First-principles data

| Crystal | Space group | Case | Theory | Remark | Result |
|---|---|---|---|---|---|
| dried a-SiO2 slab with a free OH coverage of 1.4 nm⁻² and strained Si exposed at the surface | - | N atom (in C3H8N; bonded to 2 C, and to Si of the surface) of reacted Zr(NEtMe)4 (split into C9H24N3Zr (on O and Si) and C3H8N (on Si)), adsorbed at an areal density of 0.69/nm² | PBEsol ΔSCF on r²SCAN+rVV10 geometries | not checked against measurements; one small patch, and a learned potential made the glass; the surface is metastable, as it has a lower form; other products may be lower | N 1s core-level shift (CLS) referenced to N bonded to 2 C and Zr in a free Zr(NMeEt)4 molecule 0.59 eV |
| bare CoSi2(111), ending in a Si-Co-Si trilayer | - | N atom (bonded to 2 C and Si, and to Si of the surface; one of 2 alike) of intact adsorbed SiH2(NEt2)2, coverage 0.91 per nm² | RPBE ΔSCF on r²SCAN+rVV10 geometries | not checked against measurements; partly dissociated, with a bond stretched by over 18%; at best metastable, as a reacted form is lower | core-level N 1s binding-energy shift (relative to N bonded to 2 C and Si in gaseous SiH2(NEt2)2, after adding the adsorbate-free surface's work function) 0.04 eV |
| monoclinic ZrO2(010) between TiN(001) electrodes with 5.5 more O per nm² | - | N atom (bonded to 1 C at 1.34 Å and 4 Ti at 2.06 to 2.20 Å; bonded to the added C; in the electrode's outer plane) at C on O's site (0.8 Å outside the electrode's outer plane) in a stack | PBEsol ΔSCF on r²SCAN geometries | atoms' shifts narrowly missed their lab check; one small model of the interface; includes a wider rearrangement of the stack; atoms move off their sites | E_B(N 1s, with defect) − E_B(N 1s, same atom without defect) 1.17 eV; contribution of initial-state effects to the nitrogen 1s XPS shift compared with the same atom without the defect 0.88 eV; screening part of the defect-induced N 1s core-level shift (same atom, with vs. without the defect) 0.29 eV |
| hydroxylated m-HfO2(-111) slab with 2.3 singly coordinated and 2.3 bridge-bonded OH groups per nm² of surface | - | N atom (in C4H12HfN2; bonded to 2 C and Hf) of the adsorbed product of the step O-H* + O-Hf(NMe2)3* → (O)2Hf(NMe2)2* + HNMe2 (earlier: Hf(NMe2)4 binds at O-H and loses NMe2 as HNMe2), adsorbed at an areal density of 0.76/nm² | r²SCAN ΔSCF on r²SCAN+rVV10 geometries | not checked against measurements; the product may have lower forms | shift of the nitrogen 1s binding energy from that of nitrogen bonded to 2 C and one Hf in tetrakis(dimethylamino)hafnium vapour -0.34 eV; N 1s binding-energy shift excluding final-state relaxation (reference: N bonded to 2 C and Hf in the gas-phase Hf(NMe2)4 precursor) 0.56 eV; ΔBE_final-state(N 1s) vs. N bonded to 2 C and Hf in Hf(NMe2)4(g) -0.90 eV |
| pristine p(2×2)-reconstructed Si(100) with buckled dimers | - | N atom (bonded to 2 C and Si, and to Si of the surface; one of 2 alike) of intact adsorbed SiH(NMe2)3, adsorbed at an areal density of 0.85/nm² | HSE06 ΔSCF on r²SCAN+rVV10 geometries | not checked against measurements; at best metastable, as a reacted form is lower | chemical shift ΔE_b of the N 1s core level relative to N with 2 C and one Si as bonded neighbours in an isolated HSi(NMe2)3 molecule 2.20 eV |
| Ir(111)-(2×2) with 0.25 ML of O in fcc sites | - | N atom (bonded to 2 H and N, and to Ir of the surface) of intact adsorbed N2H4, adsorbed at an areal density of 0.98/nm² | PBEsol ΔSCF on r²SCAN+rVV10 geometries | not checked against measurements | N 1s XPS chemical shift vs. N bonded to 2 H and N in N2H4 vapor with the adsorbate-free substrate's work function added 0.37 eV |
| clean AlN(10-10) slab | - | N atom (bonded to 2 C and Si, and to Al of the surface) of intact adsorbed SiMe3(NMe2), adsorbed at an areal density of 1.08/nm² | HSE06 ΔSCF on r²SCAN+rVV10 geometries | not checked against measurements; at best metastable, as a reacted form is lower | XPS chemical shift of N 1s with respect to N bonded to 2 C and one Si in gaseous (dimethylamino)trimethylsilane 1.08 eV |
| bare W(110) surface | - | N atom (in C6H15NSi; bonded to 2 C and Si, and to W of the surface) of reacted SiH3(NiPr2) (split into C6H16NSi (on W) and H (on W)), adsorbed at an areal density of 0.88/nm² | PBEsol ΔSCF on r²SCAN+rVV10 geometries | not checked against measurements; other products may be lower | N 1s CLS (reference: N bonded to 2 C and Si in SiH3(NiPr2) gas, WF of the adsorbate-free surface added) -0.14 eV |
| beta-Si3N4 | P63/m | Rh interstitial defect (Rh_i), charge -1, atom: N with 3 Si at 1.71 to 1.76 Å, 2.9 Å from the defect | PBEsol ΔSCF on r²SCAN geometries | such values missed their lab check | nitrogen 1s core-electron binding energy minus its value at the same site in the defect-free lattice -0.84 eV; ΔE_B(N 1s) relative to the perfect-crystal N site average -0.75 eV |
| GaN | - | F-Mg pair (F_i–Mg_Ga), charge -2, atom: N with 3 Ga at 1.87 to 1.94 Å and 1 Mg at 2.11 Å, 2.1 Å from the defect | r²SCAN ΔSCF | such values missed their lab check | N 1s XPS chemical shift relative to the defect-free host -1.80 eV; initial-state N 1s binding-energy shift with respect to the pristine crystal -1.96 eV; final-state relaxation contribution to the N 1s BE shift from the perfect-lattice value 0.16 eV |
| 4H-SiC | - | N-Si pair (N_i–Si_C), 4H polytype, charge +1, on the C site with 4 Si at 1.88 to 1.90 Å, atom: N with 3 Si at 1.68 to 1.69 Å, part of the defect | r²SCAN ΔSCF | such values missed their lab check | N 1s core-level shift with respect to N_C in the +1 charge state -2.51 eV; initial-state contribution to the N 1s core-level shift relative to substitutional N on the C site in charge state +1 -2.75 eV; final-state screening term in ΔE_B(N 1s) relative to N_C(q = +1) 0.24 eV |
| Si3N4 on the polar faces of GaN | - | N atom (bonded to 3 Si at 1.64 to 1.80 Å; 2.9 Å from the defect's centre; 4.3 Å into the amorphous Si3N4 from the interface at the Ga face (0001) of GaN) at an N vacancy (charge +1; 5.1 Å into the amorphous Si3N4 from the interface at the Ga face (0001) of GaN) in a stack | PBEsol ΔSCF on HSE06 geometries | atoms' shifts narrowly missed their lab check; one small model of the interface; includes a wider rearrangement of the stack; atoms move off their sites; includes this model's interface dipole; not converged with the cell's size | E_B(N 1s) − ⟨E_B⟩(N 1s inside defect-free GaN) 0.65 eV; N 1s initial-state shift with respect to the average binding energy in the interior of the GaN without the defect -0.02 eV |
| orthorhombic Hf0.5Zr0.5O2 between TiN(111) electrodes with 5.6 more O per nm² | - | N atom (bonded to 5 Ti at 2.00 to 2.15 Å; 2.1 Å from the defect's centre; 1.1 Å into the electrode from the electrode's outer plane that the polarization points towards) (the higher in binding energy of 2 such) at a Ti vacancy (in the electrode's outer plane that the polarization points towards) in a stack | LAK ΔSCF on r²SCAN geometries | atoms' shifts narrowly missed their lab check; one small model of the interface; the oxide has a head-to-head domain wall | E_B(N 1s, with defect) − E_B(N 1s, same atom without defect) -0.67 eV |
| alpha-Al2O3 | - | vacancy-N pair (VO–NO), charge +3, atom: N with 1 O at 1.56 Å and 2 Al at 1.80 Å, part of the defect | r²SCAN ΔSCF | such values missed their lab check | N 1s core-level shift with respect to N_O in the -1 charge state 5.23 eV; initial-state contribution to the N 1s core-level shift relative to substitutional N on the O site in charge state -1 5.67 eV; final-state screening term in ΔE_B(N 1s) relative to N_O(q = -1) -0.44 eV |
| argutite (GeO2) | - | vacancy-N pair (VO–NO), charge -1, atom: N with 3 Ge at 1.80 to 1.85 Å, part of the defect | PBEsol ΔSCF on r²SCAN geometries | such values missed their lab check | N 1s core-level shift with respect to N_O in the -1 charge state 0.36 eV |
| SiO2/GaN (polar faces) | - | N atom (bonded to 1 H at 1.01 Å and 3 Ga at 1.95 to 1.96 Å; bonded to the added H; 3.5 Å into the GaN from the interface at the N face (000-1) of GaN) at interstitial H (charge +1; 2.5 Å into the GaN from the interface at the N face (000-1) of GaN) in a stack | HSE06 ΔSCF | atoms' shifts narrowly missed their lab check; one small model of the interface | E_B(N 1s, with defect) − E_B(N 1s, same atom without defect) 1.21 eV |
| half-monolayer (2×1) phase of O in triply coordinated sites on Mo(110) | - | N atom (in C2H6N; bonded to 2 C, and to 2 Mo of the surface) of the adsorbed product of the step Ti(NMe2)4 → Ti(NMe2)3* + NMe2*, adsorbed at an areal density of 0.89/nm² | PBEsol ΔSCF on r²SCAN+rVV10 geometries | not checked against measurements; the product may have lower forms | ΔE_B(N 1s) vs. gas-phase Ti[N(CH3)2]4 (N bonded to 2 C and Ti) after adding Φ of the adsorbate-free surface to the Fermi-referenced E_B 0.63 eV |
| Ru(0001) fully covered with fcc-site H | - | N atom (in C6H18N3Sn; bonded to 2 C and Sn, and to Ru of the surface) of reacted Sn(NMe2)4 (split into C6H18N3Sn (on Ru) and C2H7N (with H from the slab, with no bond to the surface)), adsorbed at an areal density of 0.99/nm² | RPBE ΔSCF on r²SCAN+rVV10 geometries | not checked against measurements; other products may be lower | N 1s core-electron binding energy shift (ΔCEBE) relative to N attached to 2 C and one Sn in gaseous TDMASn, corrected by adding the work function of the surface without adsorbates -0.89 eV |
| bare C54-TiSi2(001) | - | N atom (bonded to 2 N, and to Si of the surface) of intact adsorbed benzotriazole, coverage 0.64 per nm² | RPBE ΔSCF on r²SCAN+rVV10 geometries | not checked against measurements; the thin slab distorts; the surface is metastable, as it has a lower form | core-level N 1s binding-energy shift (relative to N bonded to 2 N in gaseous benzotriazole, after adding the adsorbate-free surface's work function) -2.82 eV |
| Si4O5N2 layer on the (001) surface of silicon | - | N atom (bonded to 3 Si at 1.74 to 1.79 Å; 2.6 Å from the defect's centre; 0.3 Å into the amorphous Si4O5N2 from the interface) at an O vacancy (charge 0; 2.7 Å into the amorphous Si4O5N2 from the interface) in a stack | PBEsol ΔSCF on HSE06 geometries | atoms' shifts narrowly missed their lab check; one small model of the interface | N 1s core-level shift with respect to the mean binding energy in the interior of a-Si4O5N2 without the defect -0.66 eV; N 1s ΔBE (initial-state part, ref. mean BE inside a-Si4O5N2 without the defect) 0.39 eV; screening contribution to the N 1s binding-energy shift with respect to the average inside the a-Si4O5N2 without the defect -1.05 eV |
| clean RuAl(110) slab | - | N atom (bonded to 2 C and Ta; one of 3 alike) of intact adsorbed Ta(NMe2)5, adsorbed at an areal density of 1.00/nm² | r²SCAN ΔSCF on r²SCAN+rVV10 geometries | not checked against measurements; at best metastable, as a reacted form is lower | core-level N 1s binding-energy shift (relative to N bonded to 2 C and Ta in gaseous Ta(NMe2)5, 1.45, 1.45 and 2.04 Å from its heavy neighbours, after adding the adsorbate-free surface's work function) -0.20 eV; initial-state part of the N 1s shift (relative to N bonded to 2 C and Ta in gaseous Ta(NMe2)5, 1.45, 1.45 and 2.04 Å from its heavy neighbours, after adding the adsorbate-free surface's work function) 1.92 eV; final-state (screening) part of the N 1s shift (relative to N bonded to 2 C and Ta in gaseous Ta(NMe2)5, 1.45, 1.45 and 2.04 Å from its heavy neighbours, after adding the adsorbate-free surface's work function) -2.12 eV |
| clean surface of InGaZnO4 in the amorphous phase | - | N atom (bonded to 2 C and In, and to Zn of the surface) of intact adsorbed In(NMe2)3, adsorbed at an areal density of 0.86/nm² | PBEsol ΔSCF on r²SCAN+rVV10 geometries | not checked against measurements; one small patch, and a learned potential made the glass | core-level N 1s binding-energy shift (relative to N bonded to 2 C and In in gaseous In(NMe2)3) 1.08 eV |
| bare Rh(111) surface | - | N atom (in C6H18HfN3; bonded to 2 C and Hf, and to Rh of the surface; one of 2 alike) of the adsorbed product of the step Hf(NMe2)4 → Hf(NMe2)3* + NMe2*, adsorbed at an areal density of 1.01/nm² | RPBE ΔSCF on r²SCAN+rVV10 geometries | not checked against measurements; the product may have lower forms | N 1s XPS chemical shift vs. N bonded to 2 C and Hf in tetrakis(dimethylamido)hafnium vapor with the work function of the adsorbate-free surface added 0.56 eV |
| SiO2 over Si3N4 (model #2) | - | N atom (bonded to 3 Si at 1.62 to 1.75 Å; 1.6 Å from the defect's centre; 6.2 Å into the amorphous Si3N4 from the interface) at a Si dangling bond (backed by three N) (charge +1; 6.4 Å into the amorphous Si3N4 from the interface) in a stack | PBEsol ΔSCF on HSE06 geometries | atoms' shifts narrowly missed their lab check; one small model of the interface | N 1s core-level shift with respect to the mean binding energy in the interior of a-Si3N4 without the defect 0.89 eV; N 1s ΔBE (initial-state part, ref. mean BE inside a-Si3N4 without the defect) 0.76 eV; screening contribution to the N 1s binding-energy shift with respect to the average inside the a-Si3N4 without the defect 0.13 eV |
| clean, distorted cubic TaN(100) surface | - | N atom (bonded to 2 H, and to 2 Ta of the surface) of intact adsorbed NH2, adsorbed at an areal density of 0.65/nm² | PBEsol ΔSCF on r²SCAN+rVV10 geometries | not checked against measurements; the thin slab distorts; the surface is metastable, as it has a lower form; the slab is probably too thin, so it may be 0.4 eV off | XPS chemical shift of N 1s vs. N bonded to 3 H in NH3(g) (adsorbate-free surface work function added) -3.40 eV |
| hydroxylated m-ZrO2(-111) at a bridging OH coverage of 4.5 nm⁻² | - | N atom (in C7H12NOZr; bonded to 2 C and Zr, and to Zr of the surface) of the adsorbed product of the step O-Zr(C5H5)(NMe2)2* + H2O → O-Zr(C5H5)(NMe2)(OH)* + HNMe2 (earlier: ZrCp(NMe2)3 binds at O-H and loses NMe2 as HNMe2), adsorbed at an areal density of 0.75/nm² | HSE06 ΔSCF on r²SCAN+rVV10 geometries | not checked against measurements; the product may have lower forms | N 1s CLS w.r.t. N coordinated to 2 C and 1 Zr in the free CpZr(NMe2)3 molecule -0.20 eV |
| wurtzite ZnO | P63mc | N on O's site next to Si on Zn's site, charge +1, atom: N with 1 Si at 1.69 Å and 3 Zn at 1.99 Å, part of the defect | PBEsol ΔSCF on r²SCAN geometries | such values missed their lab check | N 1s core-level shift with respect to N_O in the -1 charge state 1.74 eV |